First-principles data

Calculations on AgCrF5 (space group P-1) with r2SCAN+U yield a theoretical density of 4.59 g/cm³ and a signed distance to the hull of all other phases (positive above) of 14 meV/atom.
Calculations on β-HfNCl with DFT (PBE) yield a theoretical density of 6.54 g/cm³, a signed distance to the hull of all other phases (positive above) of -142 meV/atom and an E_coh per atom of 6.21 eV per atom.